An O atom (bonded to 3 In and 1 Zn; 3.49 Å from the defect) at an O vacancy holding one H (charge -1; as H on metal; the missing O was bonded to 1 In and 2 Ga; nearest metals Ga at 1.7 Å, Ga at 1.8 Å, In at 2.4 Å, Zn at 2.8 Å and Zn at 3.2 Å) in InGaZnO4 in the amorphous phase was studied in LAK on r2SCAN geometries (remark: such values missed their lab check; a learned potential made the glass; metals trap two of the electrons, and in HSE06 such forms are almost never as stable as charge +1), where its ¹⁷O quadrupolar coupling constant C_Q equals -2.08 MHz.
Within r2SCAN meta-GGA, an O atom (bonded to 3 In at 2.08 to 2.13 Å) in amorphous InGaO_x (In/Ga = 2/1) (defect-free, quenched sample 4) (remark: such values missed their lab check; a learned potential made the glass) is found to have a ¹⁷O quadrupolar coupling constant C_Q of 3.42 MHz and an EFG tensor asymmetry of 0.49.
An O atom (bonded to 3 Ga; 3.27 Å from the defect) at an O vacancy (charge +2; the missing O was bonded to 2 In, 1 Ga and 1 Zn; nearest metals Ga at 2.1 Å, In at 2.3 Å, Zn at 2.6 Å, In at 3.1 Å and Zn at 3.3 Å) in amorphous In-Ga-Zn oxide (In:Ga:Zn = 1:2:1) was studied in r2SCAN meta-GGA (remark: such values missed their lab check; a learned potential made the glass), where its ¹⁷O quadrupolar coupling constant C_Q equals 4.77 MHz and its EFG tensor asymmetry equals 0.75.
Within r2SCAN meta-GGA, an O atom (bonded to 3 In; 3.75 Å from the defect) at an O vacancy holding one H (charge -1; as H on metal; the missing O was bonded to 2 In and 2 Zn; nearest metals Zn at 1.9 Å, In at 1.9 Å, Zn at 2.4 Å, In at 2.6 Å and Zn at 3.0 Å) in amorphous In-Zn oxide (In:Zn = 1:2) (remark: such values missed their lab check; a learned potential made the glass; it may ionize in a larger cell; metals trap two of the electrons, and in HSE06 such forms are almost never as stable as charge +1) is found to have a ¹⁷O quadrupolar coupling constant C_Q of 4.01 MHz and an EFG tensor asymmetry of 0.71.
Within HSE06 on r2SCAN geometries, an O atom (bonded to 3 In at 2.01 to 2.19 Å) in a-InGaZnO (In:Ga:Zn = 10:1:1) (defect-free, quenched sample 6) (remark: such values missed their lab check; a learned potential made the glass) is found to have a ¹⁷O quadrupolar coupling constant C_Q of -3.84 MHz.
An O atom (bonded to 1 In and 2 Ga at 1.90 to 2.08 Å) in amorphous In-Ga oxide (In:Ga = 1:1) (defect-free, quenched sample 6) was studied in HSE06 on r2SCAN geometries (remark: such values missed their lab check; a learned potential made the glass), where its ¹⁷O quadrupolar coupling constant C_Q equals 5.29 MHz.
An O atom (bonded to 1 In and 2 Ga; 3.98 Å from the defect) at interstitial H (charge -1; as a hydroxyl; nearest metals Ga at 2.4 Å, In at 2.6 Å, Ga at 2.7 Å, Ga at 2.8 Å and Ga at 3.1 Å) in amorphous InGaO_x (In/Ga = 1/2) was studied in r2SCAN meta-GGA (remark: such values missed their lab check; a learned potential made the glass; metals trap two of the electrons, and in HSE06 such forms are almost never as stable as charge +1; includes a lasting rearrangement of the glass), where its ¹⁷O quadrupolar coupling constant C_Q equals 4.89 MHz and its EFG tensor asymmetry equals 0.48.
Within HSE06 on r2SCAN geometries, an O atom (bonded to 3 In and 1 Ga at 1.90 to 2.38 Å) in amorphous In-Ga-Zn oxide (In:Ga:Zn = 3:1:1) (defect-free, quenched sample 6) (remark: such values missed their lab check; a learned potential made the glass) is found to have a ¹⁷O quadrupolar coupling constant C_Q of 2.39 MHz.
Within HSE06 on r2SCAN geometries, an O atom (bonded to 1 In and 2 Ga; 3.25 Å from the defect) at an O vacancy (charge 0; the missing O was bonded to 1 In, 1 Ga and 2 Zn; nearest metals Zn at 1.6 Å, Zn at 1.7 Å, In at 2.2 Å, Ga at 2.4 Å and Zn at 2.8 Å) in amorphous In-Ga-Zn oxide (In:Ga:Zn = 1:3:6) (remark: such values missed their lab check; a learned potential made the glass) is found to have a ¹⁷O quadrupolar coupling constant C_Q of 5.22 MHz.
Within HSE06 on r2SCAN geometries, an O atom (bonded to 2 In and 2 Zn at 1.95 to 2.21 Å) in amorphous In-Zn oxide (In:Zn = 1:3) (defect-free, quenched sample 5) (remark: such values missed their lab check; a learned potential made the glass) is found to have a ¹⁷O quadrupolar coupling constant C_Q of 2.49 MHz.
An O atom (bonded to 2 In and 1 Ga; 3.89 Å from the defect) at interstitial H (charge +1; as a hydroxyl; nearest metals Zn at 2.3 Å, In at 2.6 Å, Ga at 2.8 Å, Zn at 2.9 Å and Ga at 2.9 Å) in a-InGaZnO (In:Ga:Zn = 1:3:2) was studied in r2SCAN meta-GGA (remark: such values missed their lab check; a learned potential made the glass; includes a lasting rearrangement of the glass), where its ¹⁷O quadrupolar coupling constant C_Q equals 5.58 MHz and its EFG tensor asymmetry equals 0.13.
Within HSE06 on r2SCAN geometries, an O atom (bonded to 3 In and 1 Zn at 2.11 to 2.47 Å) in amorphous In-Zn oxide (In:Zn = 2:1) (defect-free, quenched sample 8) (remark: such values missed their lab check; a learned potential made the glass) is found to have a ¹⁷O quadrupolar coupling constant C_Q of 2.69 MHz.
Within LAK on r2SCAN geometries, an O atom (bonded to 1 In and 3 Zn; 3.59 Å from the defect) at an O vacancy (charge +2; the missing O was bonded to 4 Zn; nearest metals Zn at 1.9 Å, Zn at 2.2 Å, Zn at 2.5 Å, Zn at 2.5 Å and Zn at 3.3 Å) in amorphous InZnO_x (In/Zn = 1/5) (remark: such values missed their lab check; a learned potential made the glass) is found to have a ¹⁷O quadrupolar coupling constant C_Q of -2.11 MHz.
Within LAK on r2SCAN geometries, an O atom (bonded to 1 In, 1 Ga and 1 Zn; to 2 In, 1 Ga and 1 Zn without the defect; 3.75 Å from the defect) at an O vacancy holding one H (charge +1; as H on metal; the missing O was bonded to 2 Ga and 1 Zn; nearest metals Ga at 1.7 Å, Ga at 1.7 Å, Zn at 2.6 Å, Ga at 3.5 Å and Zn at 3.5 Å) in amorphous In-Ga-Zn oxide (In:Ga:Zn = 2:3:1) (remark: such values missed their lab check; a learned potential made the glass; includes a lasting rearrangement of the glass) is found to have a ¹⁷O quadrupolar coupling constant C_Q of 4.12 MHz.
An O atom (bonded to 1 Ga and 3 Zn at 1.90 to 2.32 Å) in a-InGaZnO (In:Ga:Zn = 2:1:1) (defect-free, quenched sample 8) was studied in HSE06 on r2SCAN geometries (remark: such values missed their lab check; a learned potential made the glass), where its ¹⁷O quadrupolar coupling constant C_Q equals 2.14 MHz.
Within r2SCAN meta-GGA, an O atom (bonded to 1 In, 1 Ga and 1 Zn; 3.15 Å from the defect) at interstitial H (charge -1; as a hydroxyl; nearest metals Zn at 2.4 Å, Zn at 2.5 Å, Ga at 2.9 Å, Ga at 3.2 Å and In at 3.3 Å) in a-InGaZnO (In:Ga:Zn = 3:1:2) (remark: such values missed their lab check; a learned potential made the glass; it may ionize in a larger cell; metals trap two of the electrons, and in HSE06 such forms are almost never as stable as charge +1; includes a lasting rearrangement of the glass) is found to have a ¹⁷O quadrupolar coupling constant C_Q of 5.26 MHz and an EFG tensor asymmetry of 0.08.
An O atom (bonded to 3 In at 2.03 to 2.08 Å) in a-InGaZnO (In:Ga:Zn = 2:1:3) (defect-free, quenched sample 4) was studied in r2SCAN meta-GGA (remark: such values missed their lab check; a learned potential made the glass), where its ¹⁷O quadrupolar coupling constant C_Q equals 4.64 MHz and its EFG tensor asymmetry equals 0.23.
Within LAK on r2SCAN geometries, an O atom (bonded to 3 Ga; 3.75 Å from the defect) at interstitial H (charge -1; as H on metal; nearest metals Ga at 1.7 Å, Zn at 1.8 Å, Ga at 2.8 Å, Ga at 3.0 Å and Ga at 3.1 Å) in a-InGaZnO (In:Ga:Zn = 1:4:1) (remark: such values missed their lab check; a learned potential made the glass; usually not the lowest form at this charge) is found to have a ¹⁷O quadrupolar coupling constant C_Q of 5.75 MHz.
An O atom (bonded to 2 Ga and 1 Zn at 1.83 to 1.97 Å) (the lower in coupling of 2 such) in amorphous GaZnO_x (Ga/Zn = 2/1) (defect-free, quenched sample 4) was studied in r2SCAN meta-GGA (remark: such values missed their lab check; a learned potential made the glass), where its ¹⁷O quadrupolar coupling constant C_Q equals 4.67 MHz and its EFG tensor asymmetry equals 0.79.
Within r2SCAN meta-GGA, an O atom (bonded to 2 In and 2 Ga at 1.93 to 2.21 Å) in amorphous InGaO_x (In/Ga = 1/5) (defect-free, quenched sample 5) (remark: such values missed their lab check; a learned potential made the glass; the sign means little, as η is near 1) is found to have a ¹⁷O quadrupolar coupling constant C_Q of 1.62 MHz and an EFG tensor asymmetry of 0.97.
Within LAK on r2SCAN geometries, an O atom (bonded to 4 In; 3.28 Å from the defect) at an O vacancy (charge +2; the missing O was bonded to 3 In and 1 Zn; nearest metals In at 2.2 Å, In at 2.3 Å, Zn at 2.7 Å, In at 2.7 Å and In at 3.4 Å) in amorphous InZnO_x (In/Zn = 5/1) (remark: such values missed their lab check; a learned potential made the glass) is found to have a ¹⁷O quadrupolar coupling constant C_Q of -2.09 MHz.
Within r2SCAN meta-GGA, an O atom (bonded to 1 Ga and 2 Zn; 2.92 Å from the defect) at an O vacancy holding one H (charge +1; as H on metal; the missing O was bonded to 3 In and 1 Ga; nearest metals Ga at 1.7 Å, In at 2.4 Å, In at 2.4 Å, In at 2.8 Å and Zn at 3.5 Å) in a-InGaZnO (In:Ga:Zn = 5:1:6) (remark: such values missed their lab check; a learned potential made the glass) is found to have a ¹⁷O quadrupolar coupling constant C_Q of 5.29 MHz and an EFG tensor asymmetry of 0.33.
An O atom (bonded to 1 Ga and 2 Zn at 1.83 to 1.85 Å) in amorphous GaZnO_x (Ga/Zn = 1/2) (defect-free, quenched sample 7) was studied in HSE06 on r2SCAN geometries (remark: such values missed their lab check; a learned potential made the glass), where its ¹⁷O quadrupolar coupling constant C_Q equals 5.65 MHz.
An O atom (bonded to 2 In and 1 Ga; to 3 In and 1 Ga without the defect; 2.82 Å from the defect) at interstitial H (charge -1; as a hydroxyl; nearest metals Ga at 2.4 Å, In at 2.5 Å, In at 2.8 Å, In at 3.0 Å and In at 3.6 Å) in a-InGaZnO (In:Ga:Zn = 3:2:1) was studied in LAK on r2SCAN geometries (remark: such values missed their lab check; a learned potential made the glass; it may ionize in a larger cell; metals trap two of the electrons, and in HSE06 such forms are almost never as stable as charge +1; the sign means little, as η is near 1), where its ¹⁷O quadrupolar coupling constant C_Q equals -2.62 MHz.